Calculated properties

At the PBEsol level, HgGeSe (Pmn21) (+2.4% biaxial strain in the (001) plane) shows a maximum first-shell bond length around germanium of 3.059 angstrom and an ε_⊥ (normal to the (001) plane) of -0.118 %.

At the r2SCAN level, epsilon1-Cu3Ge (ε_[010] = +1.6%, uniaxial) shows a maximum first-shell bond length around germanium of 2.668 angstrom and an avg. transverse strain ε_T of -0.563 %.

At the r2SCAN level, monoclinic Zr4Ir4Si3Ge (Pm, #6) (ε_[100] = -4.5%, uniaxial) shows a maximum first-shell bond length around germanium of 2.828 angstrom and an avg. transverse strain ε_T of 1.332 %.

At the HSE06 level, triclinic Mg4Sn3GeAs8 (P1, #1) (ε_[001] = +1%, uniaxial) shows a maximum first-shell bond length around germanium of 2.450 angstrom and an avg. transverse strain ε_T of -0.292 %.

According to r2SCAN, orthorhombic LaNi2Ge (Cmcm, #63) has a maximum first-shell bond length around germanium of 2.463 angstrom.

According to r2SCAN, Cs4CdZnGe2 (C2/m) (-1.5% biaxial strain in the (001) plane) has a maximum first-shell bond length around germanium of 2.582 angstrom and an ε_⊥ (normal to the (001) plane) of 1.544 %.

According to r2SCAN, orthorhombic Ni2Ge3Si (Aem2, #39) (at 1.5 GPa) has a maximum first-shell bond length around germanium of 3.114 angstrom and a (V − V_0)/V_0 of -1.123 %.

According to r2SCAN, orthorhombic ZrCo5NiGe6 (Cmm2, #35) ((010) in-plane biaxial strain of -1%) has a maximum first-shell bond length around germanium of 2.614 angstrom and an ε_⊥ (normal to the (010) plane) of 0.657 %.

At the r2SCAN level, orthorhombic YAlGeO5 (Pbam, #55) shows a maximum first-shell bond length around germanium of 1.908 angstrom.

According to HSE06, orthorhombic Sr2Ca2SiGe (Imma, #74) has a maximum first-shell bond length around germanium of 3.145 angstrom.

At the r2SCAN+rVV10 level, Mg2CdGeS4 (Cm) shows a maximum first-shell bond length around germanium of 2.951 angstrom.

According to r2SCAN, monoclinic PtNiGe2 (Pm, #6) ((100) in-plane biaxial strain of -2.4%) has a maximum first-shell bond length around germanium of 2.913 angstrom and an ε_⊥ (normal to the (100) plane) of 2.831 %.

At the r2SCAN level, monoclinic Y2WMoGe2C (Cm, #8) (ε_[001] = -3%, uniaxial) shows a maximum first-shell bond length around germanium of 2.620 angstrom and an avg. transverse strain ε_T of 0.874 %.

At the PBEsol level, orthorhombic Ge2N2O (Cmc21, #36) (ε_[010] = +1%, uniaxial) shows a maximum first-shell bond length around germanium of 1.839 angstrom and an avg. transverse strain ε_T of -0.141 %.

According to r2SCAN, monoclinic SnGe2SeTe2 (Cm, #8) (ε_[010] = -1.5%, uniaxial) (remark: doubtful) has a maximum first-shell bond length around germanium of 3.562 angstrom.

At the r2SCAN level, AgGe2Te3 (C2/c) (-2% biaxial strain in the (010) plane) shows a maximum first-shell bond length around germanium of 3.034 angstrom and an ε_⊥ (normal to the (010) plane) of 2.034 %.

At the HSE06+D3 level, monoclinic GeIBr2 (C2/m, #12) (at 2 GPa) shows a maximum first-shell bond length around germanium of 2.475 angstrom and a (V − V_0)/V_0 of -19.99 %.

At the r2SCAN level, Ba3Ge2Si2 (Immm) (+2.25% biaxial strain in the (001) plane) shows a maximum first-shell bond length around germanium of 2.524 angstrom and an ε_⊥ (normal to the (001) plane) of -1.030 %.

According to r2SCAN, orthorhombic Cu2CdGeS2Te2 (Ama2, #40) has a maximum first-shell bond length around germanium of 2.596 angstrom.

At the r2SCAN level, orthorhombic TiMoGe (Pnma, #62) (ε_[010] = +2%, uniaxial) shows a maximum first-shell bond length around germanium of 2.818 angstrom and an avg. transverse strain ε_T of -0.632 %.

According to r2SCAN, orthorhombic SrAuGe2 (Cmcm, #63) ((001) in-plane biaxial strain of +2%) has a maximum first-shell bond length around germanium of 2.720 angstrom and an ε_⊥ (normal to the (001) plane) of -2.776 %.

At the r2SCAN level, monoclinic NiGe (C2/m, #12) ((001) in-plane biaxial strain of +1%) shows a maximum first-shell bond length around germanium of 2.515 angstrom and an ε_⊥ (normal to the (001) plane) of -0.795 %.

At the r2SCAN level, post-perovskite MgGeO3 (Cmcm, #63) ((001) in-plane biaxial strain of +1%) shows a maximum first-shell bond length around germanium of 1.923 angstrom and an ε_⊥ (normal to the (001) plane) of -0.400 %.

At the r2SCAN level, orthorhombic TiTa2Ge6 (C222, #21) (ε_[001] = +0.8%, uniaxial) shows a maximum first-shell bond length around germanium of 2.903 angstrom and an avg. transverse strain ε_T of -0.157 %.

At the r2SCAN level, orthorhombic FeCo3Ge (Cmcm, #63) (at 4 GPa) shows a maximum first-shell bond length around germanium of 2.449 angstrom and a (V − V_0)/V_0 of -1.974 %.

According to r2SCAN, Sc4Mn2Fe2Si3Ge (Pm) (+1.5% biaxial strain in the (010) plane) has a maximum first-shell bond length around germanium of 2.806 angstrom and an ε_⊥ (normal to the (010) plane) of -1.514 %.

According to r2SCAN+D3(BJ), orthorhombic C4H6N2Te2Ge (Pmmn, #59) (at 2 GPa) has a maximum first-shell bond length around germanium of 1.918 angstrom and a (V − V_0)/V_0 of -15.81 %.